Computed values

- amorphous In-Ga-O with In:Ga = 3:1, O atom (bonded to 4 In; 3.02 Å from the defect) at an O vacancy holding two H (charge +2; as one H on metal and a hydroxyl; the missing O was bonded to 2 In and 2 Ga; nearest metals Ga at 2.0 Å, In at 2.2 Å, Ga at 2.2 Å, In at 2.7 Å and Ga at 3.4 Å): r²SCAN (remark: not checked against measurements; a learned potential made the glass; without the cell's charged background, about 0.2 eV higher per unit of positive charge; with the core hole its sign may differ) initial-state chemical shift of the O 1s binding energy from its mean in the defect-free film 0.25 eV, change in the atom's initial-state O 1s binding energy on introducing the defect 0.24 eV
- amorphous Ga-Zn-O with Ga:Zn = 5:1, O atom (bonded to 3 Ga; to 2 Ga without the defect; 3.06 Å from the defect) at an O vacancy holding one H (charge -1; as H on metal; the missing O was bonded to 3 Ga; nearest metals Ga at 1.5 Å, Ga at 1.7 Å, Ga at 2.1 Å, Ga at 3.2 Å and Ga at 3.4 Å): r²SCAN (remark: not checked against measurements; a learned potential made the glass; metals trap two of the electrons, and in HSE06 such forms are almost never as stable as charge +1; without the cell's charged background, about 0.2 eV higher per unit of positive charge; with the core hole its sign may differ) initial-state chemical shift of the O 1s binding energy from its mean in the defect-free film -0.25 eV, change in the atom's initial-state O 1s binding energy on introducing the defect 0.83 eV
- amorphous Ga-Zn oxide (Ga:Zn = 2:1), O atom (bonded to 2 Ga and 1 Zn; 3.80 Å from the defect) at an O vacancy (charge 0; the missing O was bonded to 1 Ga and 2 Zn; nearest metals Zn at 1.3 Å, Ga at 1.8 Å, Zn at 2.8 Å, Ga at 3.0 Å and Zn at 3.1 Å): r²SCAN (remark: not checked against measurements; a learned potential made the glass; includes a lasting rearrangement of the glass; with the core hole its sign may differ) initial-state chemical shift of the O 1s binding energy from its mean in the defect-free film -0.39 eV, change in the atom's initial-state O 1s binding energy on introducing the defect -0.23 eV
- amorphous InGaZnO4, O atom (bonded to 1 In, 1 Ga and 2 Zn; 3.27 Å from the defect) at an O vacancy holding one H (charge -1; as H on metal; the missing O was bonded to 2 Ga and 2 Zn; nearest metals Zn at 2.0 Å, Ga at 2.0 Å, Zn at 2.0 Å, Ga at 2.4 Å and Zn at 3.3 Å): r²SCAN (remark: not checked against measurements; a learned potential made the glass; metals trap two of the electrons, and in HSE06 such forms are almost never as stable as charge +1; without the cell's charged background, about 0.2 eV higher per unit of positive charge; with the core hole its sign may differ) initial-state chemical shift of the O 1s binding energy from its mean in the defect-free film 0.33 eV, change in the atom's initial-state O 1s binding energy on introducing the defect -0.25 eV
- amorphous In-Ga-Zn-O (In:Ga:Zn = 2:2:1), O atom (neighbours Ga at 1.78 Å (which has 4 O), Zn at 2.00 Å (5 O), In at 2.08 Å (6 O); 3.02 Å from the defect) at interstitial H (charge -1; as H on metal; nearest metals Ga at 1.6 Å, Ga at 2.4 Å, Zn at 2.5 Å, Zn at 3.0 Å and In at 3.5 Å): r²SCAN (remark: not checked against measurements; a learned potential made the glass; usually not the lowest form at this charge; includes a lasting rearrangement of the glass; without the cell's charged background, about 0.2 eV higher per unit of positive charge; with the core hole its sign may differ) initial-state chemical shift of the O 1s binding energy from its mean in the defect-free film -0.66 eV, change in the atom's initial-state O 1s binding energy on introducing the defect -0.75 eV
- non-crystalline Ga2O3, O atom (bonded to 4 Ga; 3.04 Å from the defect) at interstitial H (charge -1; as H on metal; nearest metals Ga at 1.5 Å, Ga at 3.0 Å, Ga at 3.1 Å, Ga at 3.1 Å and Ga at 3.2 Å): r²SCAN (remark: not checked against measurements; a learned potential made the glass; usually not the lowest form at this charge; without the cell's charged background, about 0.2 eV higher per unit of positive charge; with the core hole its sign may differ) initial-state chemical shift of the O 1s binding energy from its mean in the defect-free film 0.06 eV, change in the atom's initial-state O 1s binding energy on introducing the defect -0.15 eV
- amorphous In-Ga-Zn-O (In:Ga:Zn = 5:1:3), O atom (bonded to 2 In and 2 Zn; 3.13 Å from the defect) at an O vacancy holding one H (charge -1; as H on metal; the missing O was bonded to 1 Ga and 2 Zn; nearest metals Zn at 2.0 Å, Zn at 2.0 Å, Ga at 2.1 Å, In at 2.6 Å and Ga at 3.3 Å): r²SCAN (remark: not checked against measurements; a learned potential made the glass; metals trap two of the electrons, and in HSE06 such forms are almost never as stable as charge +1; without the cell's charged background, about 0.2 eV higher per unit of positive charge; with the core hole its sign may differ) initial-state chemical shift of the O 1s binding energy from its mean in the defect-free film 0.26 eV, change in the atom's initial-state O 1s binding energy on introducing the defect -0.01 eV
- amorphous In-Ga-Zn-O (In:Ga:Zn = 2:1:1), O atom (bonded to 2 Ga and 2 Zn; to 1 Ga and 3 Zn without the defect; 2.69 Å from the defect) at an O vacancy holding two H (charge 0; as two H on metals; the missing O was bonded to 2 Ga and 1 Zn; nearest metals Ga at 1.9 Å, Zn at 1.9 Å, Ga at 2.2 Å, Ga at 2.8 Å and In at 3.6 Å): r²SCAN (remark: not checked against measurements; a learned potential made the glass; includes a lasting rearrangement of the glass; with the core hole its sign may differ) initial-state chemical shift of the O 1s binding energy from its mean in the defect-free film 0.35 eV, change in the atom's initial-state O 1s binding energy on introducing the defect 0.26 eV
- amorphous In-Ga-Zn-O (In:Ga:Zn = 1:1:2), O atom (bonded to 2 In and 1 Zn; 3.00 Å from the defect) at an O vacancy (charge 0; the missing O was bonded to 1 In and 2 Zn; nearest metals In at 1.8 Å, Zn at 1.8 Å, Zn at 2.2 Å, Zn at 2.8 Å and In at 3.4 Å): r²SCAN (remark: not checked against measurements; a learned potential made the glass; with the core hole its sign may differ) initial-state chemical shift of the O 1s binding energy from its mean in the defect-free film -0.56 eV, change in the atom's initial-state O 1s binding energy on introducing the defect -0.13 eV
- amorphous In-Ga-O with In:Ga = 1:2, O atom (bonded to 1 In and 2 Ga; 3.91 Å from the defect) at interstitial H (charge -1; as H on metal; nearest metals Ga at 1.5 Å, Ga at 2.2 Å, Ga at 2.8 Å, Ga at 3.1 Å and Ga at 3.7 Å): r²SCAN (remark: not checked against measurements; a learned potential made the glass; usually not the lowest form at this charge; includes a lasting rearrangement of the glass; without the cell's charged background, about 0.2 eV higher per unit of positive charge; with the core hole its sign may differ) initial-state chemical shift of the O 1s binding energy from its mean in the defect-free film -0.15 eV, change in the atom's initial-state O 1s binding energy on introducing the defect -0.35 eV
- amorphous In-Ga-Zn-O (In:Ga:Zn = 10:1:1), O atom (bonded to 3 In; 3.11 Å from the defect) at an O vacancy holding two H (charge +2; as one H on metal and a hydroxyl; the missing O was bonded to 3 In and 1 Zn; nearest metals In at 1.9 Å, In at 2.3 Å, Zn at 2.6 Å, In at 2.8 Å and In at 3.4 Å): r²SCAN (remark: not checked against measurements; a learned potential made the glass; without the cell's charged background, about 0.2 eV higher per unit of positive charge; with the core hole its sign may differ) initial-state chemical shift of the O 1s binding energy from its mean in the defect-free film -0.25 eV, change in the atom's initial-state O 1s binding energy on introducing the defect -0.17 eV
- amorphous In-Ga-Zn oxide (In:Ga:Zn = 4:2:3), O atom (bonded to 1 In and 3 Zn; 3.41 Å from the defect) at interstitial H (charge +1; as a hydroxyl; nearest metals Zn at 2.3 Å, Zn at 2.6 Å, Zn at 2.7 Å, In at 2.8 Å and In at 2.8 Å): r²SCAN (remark: not checked against measurements; a learned potential made the glass; without the cell's charged background, about 0.2 eV higher per unit of positive charge; with the core hole its sign may differ) initial-state chemical shift of the O 1s binding energy from its mean in the defect-free film -0.36 eV, change in the atom's initial-state O 1s binding energy on introducing the defect 0.15 eV
- amorphous In-Zn-O with In:Zn = 1:1, O atom (bonded to 2 In and 2 Zn; 3.37 Å from the defect) at interstitial H (charge -1; as a hydroxyl; nearest metals Zn at 2.4 Å, Zn at 2.4 Å, Zn at 2.5 Å, In at 2.7 Å and In at 3.0 Å): r²SCAN (remark: not checked against measurements; a learned potential made the glass; it may ionize in a larger cell; metals trap two of the electrons, and in HSE06 such forms are almost never as stable as charge +1; without the cell's charged background, about 0.2 eV higher per unit of positive charge; with the core hole its sign may differ) initial-state chemical shift of the O 1s binding energy from its mean in the defect-free film -0.24 eV, change in the atom's initial-state O 1s binding energy on introducing the defect -0.11 eV
- amorphous In-Zn oxide (In:Zn = 1:3), O atom (bonded to 1 In and 3 Zn; 3.15 Å from the defect) at interstitial H (charge -1; as H on metal; nearest metals Zn at 1.7 Å, Zn at 1.7 Å, In at 2.6 Å, Zn at 2.8 Å and Zn at 3.0 Å): r²SCAN (remark: not checked against measurements; a learned potential made the glass; usually not the lowest form at this charge; includes a lasting rearrangement of the glass; without the cell's charged background, about 0.2 eV higher per unit of positive charge; with the core hole its sign may differ) initial-state chemical shift of the O 1s binding energy from its mean in the defect-free film -0.49 eV, change in the atom's initial-state O 1s binding energy on introducing the defect -0.06 eV
- amorphous Ga-Zn-O with Ga:Zn = 1:5, O atom (bonded to 4 Zn; 3.39 Å from the defect) at interstitial H (charge -1; as a hydroxyl; nearest metals Zn at 2.4 Å, Zn at 2.4 Å, Zn at 2.6 Å, Zn at 2.6 Å and Zn at 2.7 Å): r²SCAN (remark: not checked against measurements; a learned potential made the glass; metals trap two of the electrons, and in HSE06 such forms are almost never as stable as charge +1; includes a lasting rearrangement of the glass; without the cell's charged background, about 0.2 eV higher per unit of positive charge; with the core hole its sign may differ) initial-state chemical shift of the O 1s binding energy from its mean in the defect-free film 0.12 eV, change in the atom's initial-state O 1s binding energy on introducing the defect 0.25 eV
- amorphous In-Ga-Zn-O (In:Ga:Zn = 4:1:1), O atom (of a hydroxyl; neighbours Zn at 1.99 Å (which has 5 O), Ga at 2.07 Å (5 O), In at 2.24 Å (6 O); H at 1.025 Å; 1.03 Å from the defect) at interstitial H (charge +1; as a hydroxyl; nearest metals Zn at 2.3 Å, In at 2.6 Å, Ga at 2.7 Å, In at 2.7 Å and In at 2.9 Å): r²SCAN (remark: not checked against measurements; a learned potential made the glass; includes a lasting rearrangement of the glass; without the cell's charged background, about 0.2 eV higher per unit of positive charge; with the core hole its sign may differ) initial-state chemical shift of the O 1s binding energy from its mean in the defect-free film 0.46 eV, change in the atom's initial-state O 1s binding energy on introducing the defect 0.79 eV